Computed values

[ensemble Monte Carlo (on r2SCAN's valleys corrected by HSE06)] defect chalcopyrite HgGa₂Te₄: electron v_d (20 kV/cm) = 0.803 10⁷ cm/s
[ensemble Monte Carlo (on r2SCAN's valleys corrected by HSE06)] alpha-GeSe: electron v_d (20 kV/cm) = 0.508 10⁷ cm/s
[ensemble Monte Carlo (on r2SCAN's valleys corrected by HSE06)] AgCuZnSiTe₄ (#82): electron v_d (20 kV/cm) = 0.79 10⁷ cm/s